GGA-PBEsol predicts that a neutral interstitial hydrogen atom (H_i) in Y8P3S4 in C2/m (30-atom host supercell) has a density of states within about 0.4 eV of the Fermi level of 0.347 states/eV per atom.
r²SCAN gives a neutral nickel monovacancy (V_Ni) (12-fold site) in ordered Hf0.5Ti0.5NiSi in Pmn21 (24-atom host supercell) a density of states within about 0.4 eV of the Fermi level of 0.496 states/eV per atom.
r2SCAN+SOC predicts that iridium-site copper (Cu_Ir) in Sr2Ca6Ir in Fm-3m (substituted fraction x = 1/4) has a density of states within about 0.4 eV of the Fermi level of 0.900 states/eV per atom.
rMS-RPBEl predicts that oxygen-site sulfur (S_O) (next to 2 Hf and 1 W) in Hf2WTiO8 in C2 (substituted fraction x = 1/24) (remark: doubtful: the cells may differ in a second way, such as a distortion that only some of them made, so their differences needn't come from the stated change) has a density of states within about 0.4 eV of the Fermi level of 0.280 states/eV per atom, a spin polarisation near the Fermi level of 71.96 % and a largest spin moment on one atom of 1.481 μB.
GGA-PBEsol gives platinum-site iron (Fe_Pt) (site 7 of 7) in Pt7NiSi8 in Pm (substituted fraction x = 1/14) a density of states within about 0.4 eV of the Fermi level of 0.251 states/eV per atom.
MVS predicts that a neutral titanium-on-aluminum antisite (Ti_Al) in TiWMoAl in F-43m (32-atom host supercell) has a density of states within about 0.4 eV of the Fermi level of 0.714 states/eV per atom.
r2SCAN+SOC gives a neutral interstitial nitrogen atom (N_i) in Ta2PdC in R-3m (28-atom host supercell) a density of states within about 0.4 eV of the Fermi level of 0.477 states/eV per atom.
HSE gives a neutral iridium monovacancy (V_Ir) (next to 10 Ir and 2 Ta) in TaIr7 in Fm-3m (32-atom host supercell) a density of states within about 0.4 eV of the Fermi level of 0.586 states/eV per atom.